Mg3Cd2HgS6 (space group P3m1), Li substituting for Hg, 1 in 4 by DFT-HSE06 (remark: doubtful) -> total spin moment m<sub>s</sub> of the cell 0.000 μ_B, maximum local spin moment 0.000 μ_B
InGaAl₄P₆ (space group #156), neutral vacancy on the Al sublattice (site 2 of 4), simulation box of 36 atoms by r2SCAN+D4 -> total spin moment m<sub>s</sub> of the cell 2.995 μ_B, maximum local spin moment 0.395 μ_B
WMo3S2Se6 (space group Pmm2), Fe substituting for Mo (site 2 of 3), 1 in 6 by TASK -> total spin moment m<sub>s</sub> of the cell 2.061 μ_B, maximum local spin moment 2.996 μ_B
manganese aluminum (space group Pm-3m, #221), substitutional Mg on the Mn site (MgMn), substituted fraction x = 1/16 by DFT-HSE06 (remark: doubtful) -> total spin moment m<sub>s</sub> of the cell 54.67 μ_B
keatite (silicon dioxide) (space group P4<sub>3</sub>2<sub>1</sub>2, #96), substitutional Al on the Si site (AlSi) (site 1 of 2), substituted fraction x = 1/12 by AM05 -> total spin moment m<sub>s</sub> of the cell 1 μ_B, maximum local spin moment 0.153 μ_B
LaSAt (space group R-3m, #166), substitutional As on the S site (AsS), substituted fraction x = 1/8 by PBEsol+SOC (remark: doubtful: the moment doesn't fit the electron count, so bands are partly filled on this k-mesh) -> total spin moment m<sub>s</sub> of the cell 0.887 μ_B, maximum local spin moment 0.207 μ_B, maximum absolute local orbital moment 0.022 μ_B
Mg<sub>2</sub>ScSbO<sub>6</sub> (space group R3, #146), neutral Mg vacancy defect (VMg) (site 2 of 2), 40 atoms per supercell by DFT (LDA) -> total spin moment m<sub>s</sub> of the cell 2 μ_B, maximum local spin moment 0.287 μ_B
magnesium metasilicate post-perovskite, substitutional Cr on the Si site (CrSi), x_Cr = 25% by r2SCAN+SOC -> total spin moment m<sub>s</sub> of the cell 2 μ_B, maximum local spin moment 2.046 μ_B, maximum absolute local orbital moment 0.036 μ_B
HfNb<sub>3</sub>O<sub>6</sub> (space group R-3, #148), substitutional As on the O site (AsO) (3-fold site), substituted fraction x = 1/24 by N12 -> total spin moment m<sub>s</sub> of the cell 0.994 μ_B, maximum local spin moment 0.214 μ_B
LaYO3 (space group P-6m2), neutral La vacancy, 30-atom cell by MS-PBEl -> total spin moment m<sub>s</sub> of the cell 3 μ_B, maximum local spin moment 0.229 μ_B
α-nickel molybdate, substitutional N on the O site (NO) (site 3 of 5), x_N = 6.25% by DFT-r2SCAN -> total spin moment m<sub>s</sub> of the cell 7 μ_B, maximum local spin moment 1.648 μ_B
WZ indium(III) phosphide, substitutional Na on the In site (NaIn), substituted fraction x = 1/18 by DFT-r2SCAN (remark: doubtful: the moment doesn't fit the electron count, so bands are partly filled on this k-mesh) -> total spin moment m<sub>s</sub> of the cell 1.25 μ_B, maximum local spin moment 0.194 μ_B
VPO<sub>4</sub>F (space group P-1, #2), neutral P antisite on the vanadium site (P<sub>V</sub>) (site 2 of 2), 28 atoms per supercell by PBE0-1/3 -> total spin moment m<sub>s</sub> of the cell 4 μ_B
WO3 (space group Pm-3m), Ga substituting for W, 1 in 8 by DFT-r2SCAN (remark: doubtful) -> total spin moment m<sub>s</sub> of the cell 3 μ_B, maximum local spin moment 0.298 μ_B
CsMgAgSe<sub>2</sub> (space group C2/m, #12), neutral Ag vacancy defect (VAg), 30 atoms per supercell by DFT-r2SCAN -> total spin moment m<sub>s</sub> of the cell 0.999 μ_B, maximum local spin moment 0.270 μ_B
Cu<sub>2</sub>ZnSiS<sub>2</sub>Se<sub>2</sub> (space group C2, #5), substitutional I on the S site (IS), substituted fraction x = 1/8 by DFT (LDA) (remark: doubtful) -> total spin moment m<sub>s</sub> of the cell 0.000 μ_B, maximum local spin moment 0.000 μ_B
Y<sub>2</sub>VO<sub>5</sub> (space group C2/c, #15), substitutional Fe on the vanadium site (Fe<sub>V</sub>), substituted fraction x = 1/4 by r2SCAN+rVV10 -> total spin moment m<sub>s</sub> of the cell 7 μ_B, maximum local spin moment 3.624 μ_B
Ga<sub>3</sub>Al<sub>3</sub>P<sub>4</sub>As<sub>2</sub> (space group Cm, #8), neutral Ga vacancy defect (VGa) (site 3 of 3), 36 atoms per supercell by TM (remark: doubtful: the moment doesn't fit the electron count, so bands are partly filled on this k-mesh) -> total spin moment m<sub>s</sub> of the cell 1.115 μ_B, maximum local spin moment 0.229 μ_B
LiLa<sub>2</sub>FeO<sub>6</sub> (space group R-3, #148), substitutional Au on the Li site (AuLi), substituted fraction x = 1/4 by DFT-PBEsol (remark: not the ground state) -> total spin moment m<sub>s</sub> of the cell 12 μ_B, maximum local spin moment 2.210 μ_B
Sc<sub>3</sub>InAl<sub>4</sub>N<sub>8</sub> (space group Pm, #6), substitutional O on the N site (ON) (site 3 of 8), x_O = 6.25% by DFT-r2SCAN -> total spin moment m<sub>s</sub> of the cell 0.960 μ_B, maximum local spin moment 0.106 μ_B
beta-zinc molybdate, substitutional Se on the Zn site (SeZn), substituted fraction x = 1/4 by DFT-HSE06 -> total spin moment m<sub>s</sub> of the cell 2 μ_B
cubic boron arsenide, substitutional Co on the B site (CoB), substituted fraction x = 1/27 by EV93 -> total spin moment m<sub>s</sub> of the cell 1.998 μ_B, maximum local spin moment 1.355 μ_B
Cs<sub>2</sub>K<sub>2</sub>OsO<sub>4</sub> (space group C2/m, #12), substitutional In on the Os site (InOs), substituted fraction x = 1/4 by M08-SO -> total spin moment m<sub>s</sub> of the cell 5 μ_B, maximum local spin moment 1.523 μ_B
Y<sub>2</sub>C<sub>3</sub>N<sub>6</sub> (space group C2/m, #12), substitutional Ge on the N site (GeN) (site 3 of 3), substituted fraction x = 1/18 by DFT-PBEsol -> total spin moment m<sub>s</sub> of the cell 1 μ_B, maximum local spin moment 0.083 μ_B
B-Nb2O5 (space group C2/c), Lu substituting for Nb, 1 in 8 by SCAN -> total spin moment m<sub>s</sub> of the cell 2 μ_B, maximum local spin moment 0.657 μ_B
zinc-blende SiGe (space group F-43m), Nb substituting for Si, 1 in 27 by CAM-B3LYP -> total spin moment m<sub>s</sub> of the cell 1 μ_B, maximum local spin moment 0.690 μ_B
Mg2Cd3S4Se (space group R3m), Mn substituting for Cd (site 3 of 3), 16.7% Mn by DFT (LDA) -> total spin moment m<sub>s</sub> of the cell 5 μ_B, maximum local spin moment 4.282 μ_B
FeWO<sub>4</sub>Cl (space group P4/nmm, #129), neutral Cl self-interstitial (Cl<sub>i</sub>), 28 atoms per supercell by r2SCAN+rVV10 (remark: not the ground state) -> total spin moment m<sub>s</sub> of the cell 19 μ_B, maximum local spin moment 3.954 μ_B
CsBaIrH6 (space group F-43m), Sn substituting for Ir, 1 in 8 by TASK -> total spin moment m<sub>s</sub> of the cell 1.013 μ_B, maximum local spin moment 0.025 μ_B
M'-yttrium tantalate (space group P2/c, #13), substitutional Sc on the Ta site (ScTa), substituted fraction x = 1/4 by DFT-r2SCAN -> total spin moment m<sub>s</sub> of the cell 2 μ_B, maximum local spin moment 0.723 μ_B
La<sub>2</sub>PbTiO<sub>6</sub> (space group R3, #146), substitutional Bi on the Pb site (BiPb), substituted fraction x = 1/4 by r2SCAN+rVV10 -> total spin moment m<sub>s</sub> of the cell 1 μ_B, maximum local spin moment 0.160 μ_B
In<sub>2</sub>Ga<sub>2</sub>P<sub>3</sub>As (space group Pm, #6), substitutional Ge on the In site (GeIn) (site 1 of 4), substituted fraction x = 1/8 by DFT-r2SCAN (remark: doubtful) -> total spin moment m<sub>s</sub> of the cell 0.185 μ_B, maximum local spin moment 0.032 μ_B